DFT results

compound & space group & case & theory & remark & result \\
\hline
Ge3SiO8 & C2/m & neutral Si-on-Ge antisite (site 2 of 2), 36-atom cell, from the pure elements & PBEsol & - & energy of formation -2.95 eV \\
V$_{2}$W$_{2}$S$_{7}$Se & Pm, #6 & - & vdW-DF-cx & doubtful & DOS within ~0.4 eV of E$_{F}$ 0.447 states/eV per atom \\
ZrTi$_{2}$HfSe$_{7}$Te & - & 2D sheet & PBE & doubtful & DOS within ~0.4 eV of E$_{F}$ 0.237 states/eV per atom \\
ordered GaP$_{0.5}$Sb$_{0.5}$ & R3m, #160 & Cd$_\text{Ga}$ (next to 1 P and 3 Sb), 25% Cd-doped & LAK & - & DOS within ~0.4 eV of E$_{F}$ 0.167 states/eV per atom \\